A H–C defect pair (H$_{\mathrm{i}}$–C$_{\mathrm{i}}$) in 4H-silicon carbide (4H polytype, charge +1, Cs symmetry, local vibrational mode: the 3rd highest of 6, a bend or wag of H across its bond to C) was studied in HSE06 at r²SCAN's lattice, where its harmonic frequency equals 1456 1/cm.
Within r²SCAN+rVV10, the band of the bend of SiH bonded to two Cl and Ge (the lower in wavenumber of 2 such; one mode per cell) at the reacting site after the step SiH2Cl2(g) → SiHCl2* + H* (at two bonded surface atoms (bare Ge and bare Ge)) on Si(110) slab with H atoms on the remaining surface sites (in-plane cell area of 1.3 nm²) (remark: the product may have lower forms) is found to have a harmonic vibrational frequency of 746 1/cm and a harmonic vibrational frequency upon H-to-D isotopic substitution of 559 1/cm.
The band of the Si-O stretch of OH bonded to Si (mixed with the motion of the slab's own bonds; 2 modes per cell) at the reacting site after the step O-H* + O-SiMe2(NMe2)* → (O)2SiMe2* + HNMe2 (earlier: SiMe2(NMe2)2 binds at O-H and loses NMe2 as HNMe2) on amorphous SiO$_{2}$ with 4.1 OH/nm² (in-plane cell area of 1.5 nm²) was studied in rev-vdW-DF2 (remark: such values missed their lab check in r2SCAN+rVV10; one small patch, and a learned potential made the glass; the product may have lower forms), where its intensity-weighted band center in the harmonic approximation equals 954 1/cm.
Within HSE06 at r²SCAN's lattice, interstitial H next to interstitial O in monoclinic HfO2 (P21/c) (charge -1, C1 symmetry, local vibrational mode: the 3rd highest of 3, a bend or wag of H across its bond to O) (remark: may lie within the host's longitudinal optical band) is found to have a harmonic frequency of 886 1/cm.